Computed values

AlVSe₄ (I-4, tetragonal), (001) biaxial strain, ε = -2.4% by PBEsol → length of lattice vector a 5.323 Å, c-axis length 10.33 Å, mass density 4.468 g/cc, average distance from each atom to its closest neighbor 2.301 Å, minimum first-shell distance around Se 2.279 Å, distance from Se to its farthest first-shell neighbor 2.407 Å
RbBe3CoF9 (P-6c2) by PBE+U → length of lattice vector a 6.795 Å, c-axis length 9.773 Å
Ni3Sb2PBr (C2) by PBEsol → length of lattice vector a 11.08 Å, lattice parameter b 7.804 Å, c-axis length 7.821 Å, mass density 7.333 g/cc, average distance from each atom to its closest neighbor 2.323 Å, interaxial angle β in the conventional cell 134.7 degrees
gamma′-Ni3Al (Pm-3m) by PBEsol → length of lattice vector a 3.519 Å, mass density 7.739 g/cc, average distance from each atom to its closest neighbor 2.488 Å, minimum first-shell distance around Al 2.488 Å, distance from Al to its farthest first-shell neighbor 2.488 Å; vs observed: a = 3.561 Å (L1_2), density 7.5 g/cm³
Ni₂H (R-3m, rhombohedral), FM by PBE → length of lattice vector a 2.562 Å, c-axis length 12.56 Å, mass density 8.260 g/cc, average distance from each atom to its closest neighbor 1.831 Å
Fe₃Pt₃PdNi₅ (Pm, monoclinic), +0.5% [100] uniaxial strain by PBE → length of lattice vector a 5.300 Å, lattice parameter b 3.700 Å, c-axis length 8.333 Å, mass density 12.34 g/cc, average distance from each atom to its closest neighbor 2.541 Å, minimum first-shell distance around Fe 2.469 Å
MoVS2Te2 (P3m1), +0.75% uniaxial strain along [1-100] by PBE+D3(BJ) → length of lattice vector a 3.346 Å, c-axis length 12.74 Å, mass density 6.294 g/cc, average distance from each atom to its closest neighbor 2.485 Å, minimum first-shell distance around S 2.332 Å, distance from S to its farthest first-shell neighbor 2.425 Å
Sn2Sb2Se5 (Cm) by PBEsol → length of lattice vector a 13.00 Å, lattice parameter b 5.810 Å, c-axis length 9.200 Å, mass density 5.894 g/cc, average distance from each atom to its closest neighbor 2.778 Å, interaxial angle β in the conventional cell 134.7 degrees